DFT results

PBEsol predicts that Y3ScIn4B4N12 (No. 156) (remark: doubtful) has a hole mass (harmonic mean over directions) of 3.129 m_e. WC gives HgZn3Se2Te2 (No. 25) (+1.5% uniaxial strain along [100], other dimensions held) (remark: doubtful: the gap is so narrow that the bands may be inverted) a hole mass (harmonic mean over directions) of 0.088 m_e. r2SCAN gives marcasite FeS2 (Pnnm) (-1% biaxial strain in the (001) plane) a hole mass (harmonic mean over directions) of 0.773 m_e, an energy relative to the unstrained cell of 3.385 meV/atom and a mean in-plane stress, positive in tension of -3.896 GPa. optB88-vdW gives WMo3Se8 (No. 25) (+1.5% biaxial strain in the (010) plane, other dimensions held) a hole mass (harmonic mean over directions) of 0.912 m_e, an energy relative to the unstrained cell of 6.185 meV/atom and a mean in-plane stress, positive in tension of 2.988 GPa. r2SCAN predicts that Sr2PbTi3O9 (P4/mmm) (at 8 GPa) (remark: doubtful) has a hole mass (harmonic mean over directions) of 1.378 m_e. PBE gives Ga3PAs2 (P3m1) (on the lattice of Al3PAs2) a hole mass (harmonic mean over directions) of 0.103 m_e. r2SCAN predicts that LuAl3N4 (P3m1) has a hole mass (harmonic mean over directions) of 1.001 m_e. PBE predicts that Mg2ScGa3O8 (Cm) (-1.5% biaxial strain in the (001) plane) (remark: doubtful) has a hole mass (harmonic mean over directions) of 1.957 m_e. r2SCAN predicts that MgGa2PbO6 (No. 148) (at 3 GPa) (remark: doubtful) has a hole mass (harmonic mean over directions) of 2.139 m_e. PBE predicts that Au2PbS3 (No. 9) (+0.5% uniaxial strain along [010]) has a hole mass (harmonic mean over directions) of 0.382 m_e. optB86b-vdW gives Li6PAs (No. 187) (+1.5% biaxial strain in the (10-10) plane) a hole mass (harmonic mean over directions) of 0.502 m_e, an energy relative to the unstrained cell of 1.685 meV/atom and a mean in-plane stress, positive in tension of 1.367 GPa. MS2 predicts that GaPO4 (No. 82) (remark: doubtful) has a hole mass (harmonic mean over directions) of 4.763 m_e. MS2 predicts that NaLaHfSnO6 (No. 82) (remark: doubtful) has a hole mass (harmonic mean over directions) of 1.724 m_e. r2SCAN gives Sr2HfSnO6 (No. 123) (remark: doubtful) a hole mass (harmonic mean over directions) of 1.293 m_e. r2SCAN gives Cs2ZrBr3I3 (No. 160) a hole mass (harmonic mean over directions) of 0.820 m_e. r2SCAN gives CsNiCl3-type CsCdBr3 (remark: doubtful) a hole mass (harmonic mean over directions) of 1.068 m_e. GFN1-xTB (tight binding) predicts that GeSi2N4 (No. 6) has a hole mass (harmonic mean over directions) of 1.975 m_e. LDA gives In6GaAlN8 (P3m1) a hole mass (harmonic mean over directions) of 0.190 m_e. PBEsol gives a sheet of Ga4Se3S (-0.5% biaxial strain in its plane) (remark: doubtful) a hole mass (harmonic mean over directions) of 2.957 m_e. LDA predicts that LaYO3 (No. 164) (-0.8% biaxial strain in the (0001) plane) has a hole mass (harmonic mean over directions) of 6.918 m_e, an energy relative to the unstrained cell of 1.534 meV/atom and a mean in-plane stress, positive in tension of -2.228 GPa. GLLB-SC predicts that zinc-blende HfC (F-43m) (+3% uniaxial strain along [001]) (remark: doubtful) has a hole mass (harmonic mean over directions) of 0.885 m_e. When CdTe (F-43m) is measured, the hole mass is 0.66 m_e (zincblende) and the melting point is 1365 K (sphalerite). r2SCAN gives CdTe a hole mass (harmonic mean over directions) of 0.206 m_e and a melting point of 1275 K. PBE gives CdZnTe2 (No. 160) a hole mass (harmonic mean over directions) of 0.152 m_e. LDA (VWN) gives Pb2TiSnO6 (Fm-3m) a hole mass (harmonic mean over directions) of 0.527 m_e. AM05 predicts that Mg4Al6O12S (No. 217) (remark: doubtful) has a hole mass (harmonic mean over directions) of 3.106 m_e. PBE gives InAlB2N4 (No. 6) (+2% biaxial strain in the (010) plane) (remark: doubtful) a hole mass (harmonic mean over directions) of 0.345 m_e. r2SCAN predicts that YScAlN3 (No. 156) has a hole mass (harmonic mean over directions) of 0.437 m_e. PBEsol predicts that InGaAlP3 (No. 8) has a hole mass (harmonic mean over directions) of 0.254 m_e, a shear modulus (Hill average) of 42.52 GPa, a Young's modulus (Hill average) of 108.2 GPa, a Poisson's ratio (Hill average) of 0.272 and a Vickers hardness (empirical estimate) of 6.421 GPa. revPBE predicts that a sheet of HfS2 has a hole mass (harmonic mean over directions) of 0.239 m_e. PBEsol predicts that Al3PAs2 (No. 44) has a hole mass (harmonic mean over directions) of 0.268 m_e. SCAN predicts that BaSnGe3O9 (No. 188) (at 16 GPa) has a hole mass (harmonic mean over directions) of 3.140 m_e. LDA gives ScCu2InO4 (C2/m) (-4.5% biaxial strain in the (010) plane) (remark: doubtful) a hole mass (harmonic mean over directions) of 1.763 m_e.